crystal & symmetry & functional & Ni–Ga nearest-neighbor distance [angstrom] & minimum Ni–Ni interatomic distance [angstrom] & Mn–Ni nearest-neighbor distance [angstrom] \\
\hline
tetragonal MnNi$_{6}$Ga & P4/mmm & r²SCAN & 2.50 & 2.50 & 2.51 \\